Computed values

tetragonal PdLa$_2$N$_2$ (I4/mmm, tetragonal)
functional: HSE06 hybrid DFT
theoretical band gap: 0.7 eV

Pt3Te8 (R-3), (0001) surface, 3.6 Å film
functional: rVV10
theoretical band gap: 0.0 eV

tetragonal PbTiO3 (P4mm)
functional: RS-DDH
theoretical band gap: 3.0 eV

AgScAs$_2$, (101) thin film, thickness ≈ 11 Å, indices referred to the ordered cell, Pd substituted for the outermost Ag
functional: DFT-LDA
theoretical band gap: 0.0 eV

MgLa2Zn (Fm-3m)
functional: HSE06 hybrid DFT
theoretical band gap: 0.0 eV

(100)-oriented tetragonal Pt$_4$Mo surface (I4/m, tetragonal), 9.3 Å thick layer
functional: GAM
theoretical band gap: 0.0 eV

(110)-oriented tetragonal Cu$_2$HfSc$_3$ surface (P4/mmm, tetragonal), 6.8 Å thick layer
functional: r2SCAN meta-GGA
theoretical band gap: 0.0 eV

(100)-oriented tetragonal MgS surface (P4$_2$/mnm, tetragonal), 10.2 Å thick layer
functional: HSE12
theoretical band gap: 4.9 eV